formula  symmetry  functional  theoretical smallest direct band-gap energy E<sub>g</sub>,dir [eV]  ρ [g/cm3]
GeSb2Se5  P-1  HSE06+D3  1.67  5.74